{"compound": "single W adatom on Cu(1 ML, pseudomorphic)/Ir(111)", "method": "r2SCAN+rVV10", "remark": "the added element's arrangement is assumed", "closest Cu separation at the diffusion saddle point (lowest-barrier hop) [Å]": 2.39, "height above the topmost atom of the clean surface at the saddle point of the lowest-barrier hop [Å]": 1.72, "Bader charge in the transition state (TS) of the easiest hop [e]": 0.30, "absolute Hirshfeld spin moment of the adatom at the saddle point of the easiest hop [Bohr magnetons]": 3.16}
{"compound": "a single W adatom on Cu(111) with Pd in a quarter of its top layer", "method": "r2SCAN+rVV10", "remark": "the added element's arrangement is assumed", "minimum adatom–Cu distance in the ground-state adsorption geometry [Å]": 2.44, "vertical adatom height in the most favourable adsorption site, referenced to the clean surface's outermost atom [Å]": 1.80, "net Bader charge at the lowest-energy adsorption site [e]": 0.39, "Hirshfeld spin moment (absolute value) of the adsorbed atom at its global-minimum adsorption site [Bohr magnetons]": 3.42}